Compound & Method & Remark & Decadic logarithm of an upper limit on the reaction rate constant in cm³ per molecule per second at 100 °C in the high-pressure limit & Decadic logarithm of an upper limit on the reaction rate constant in cm³ per molecule per second at 200 °C in the high-pressure limit & Decadic logarithm of an upper limit on the reaction rate constant in cm³ per molecule per second at 300 °C in the high-pressure limit & Decadic logarithm of an upper limit on the reaction rate constant in cm³ per molecule per second at 400 °C in the high-pressure limit \\
\hline
the gas-phase ligand exchange ScHCl2 + BH3 → ScH2Cl + BH2Cl & collision-limit rate theory on r2SCAN-D4//ωB97X-D3(BJ) & not checked against measurements; no saddle was found, and the real rate may be far lower; the pair may be trapped as a complex & -27.2 & -23.3 & -20.7 & -18.8 \\
protolytic elimination of HBr from Sc(NH2)2Br + NH3 to form Sc(NH2)3 in the gas phase & collision-limit rate theory on PW6B95-D3(BJ)//ωB97X-D3(BJ) & the same calculation in ωB97M-V missed its lab check on rates; no saddle was found, and the real rate may be far lower; the pair may be trapped as a complex & -27.7 & -23.8 & -21.2 & -19.4 \\
vapor-phase ligand metathesis of TaH(CH3)3Cl with BH3 giving TaH2(CH3)3 and BH2Cl & collision-limit rate theory on PW6B95-D3(BJ)//ωB97X-D3(BJ) & not checked against measurements; no saddle was found, and the real rate may be far lower; the pair may be trapped as a complex & -18.9 & -16.5 & -15.0 & -13.9 \\
the gas-phase ligand exchange Mo(CH2CHCH2)4 + AlCl3 → Mo(CH2CHCH2)3Cl + Al(CH2CHCH2)Cl2 & collision-limit rate theory on ωB97M-V//ωB97X-D3(BJ) & not checked against measurements; no saddle was found, and the real rate may be far lower; one step's saddle wasn't found in DFT & -15.7 & -13.7 & -12.4 & -11.5 \\